Simulation summary

Crystal; Space group; Case; Theory; Remark; Result
Mg3Rh2PdIn3; P-62m; Cu substituting for Rh, 1 in 6; DFT (PBEsol); -; energy of substitution 0.98 eV
Pd3Te2Se2; Cm; -; hybrid DFT (HSE06); -; "DOS near EF (about ±0.4 eV) 0.372 states/eV per atom; mixing enthalpy with respect to C2/m Pd3Te4 and C2/m Pd3Se4 6.216 meV/atom"
Ag2Au9Sr3; C2/m; neutral boron in an interstitial position (B_i), 28-atom simulation cell; rVV10; -; DOS near EF (about ±0.4 eV) 0.327 states/eV per atom
FeAl; Pm-3m; Cu substituting for Fe, 1 in 16; r²SCAN+rVV10; doubtful; "DOS near EF (about ±0.4 eV) 0.656 states/eV per atom; spin polarization near EF -52.37 %; net spin magnetic moment per cell 23.25 μB; highest spin magnetic moment among all atomic sites 2.898 μB"
Ga2Au3Ba; P6/mmm; -; DFT (PBEsol); doubtful: it relaxed to a cell whose proportions differ from the given one's by over 8%; DOS near EF (about ±0.4 eV) 0.463 states/eV per atom
AgIrMoW; -; thin film exposing the (001) face, around 10 Å in thickness, indices relative to the ordered structure's axes; DFT (PBEsol); -; DOS near EF (about ±0.2 eV) 1.016 states/eV per atom
RuPbBa2O6; I4/m; neutral lead-on-barium antisite (Pb_Ba), 30-atom supercell, referenced to the pure elements; MACE-MPA-0 (machine-learned potential); -; formation enthalpy 3.70 eV
ScAuZnAl; F-43m; -; PET-MAD-S 1.6 (machine-learned potential); -; "speed of sound (longitudinal, polycrystalline) 4.035 km/s; aggregate shear-wave velocity VS 1.831 km/s; elastic-constant Debye temperature TD 239.3 K"
AgCuBaO2; C2/c; -; WC; doubtful: it includes the strain energy of another functional's geometry; formation enthalpy -1.24 eV/atom
Zr5Fe4Rh; P4/mmm; -; hybrid DFT (HSE06); -; calculated VBM–CBM gap 0.00 eV
dittmarite-type KH2NiPO5; -; -; PBEsol+DMFT; -; "largest local d moment surviving at long times in the paramagnet 1.890 μB; largest instantaneous d-electron local moment 1.918 μB"
Bi2Ti6P; -; thin film exposing the (10-10) face, around 12 Å in thickness, indices relative to the ordered structure's axes; DFT (LDA); doubtful: the average over energy may be far from the value at the Fermi level itself, and can even change the other way; DOS near EF (about ±0.2 eV) 0.876 states/eV per atom
TaCo2B4; Immm; neutral O interstitial, 35-atom cell; hybrid DFT (HSE06); -; DOS near EF (about ±0.4 eV) 0.231 states/eV per atom
rubidium calcium chloride; P4/mbm; (100) surface, film thickness 11.1 Å; r²SCAN+D4; -; IP 7.37 eV
CoVAs; -; thin film exposing the (110) face, around 8 Å in thickness, indices relative to the ordered structure's axes; DFT (PBEsol); -; E_vac − E_CBM 4.64 eV
Cu3Au-type Ir3Nb; -; substitutional cadmium impurity at the iridium site (Cd_Ir), 1 in every 24 substituted; DFT (r2SCAN); -; DOS near EF (about ±0.4 eV) 0.418 states/eV per atom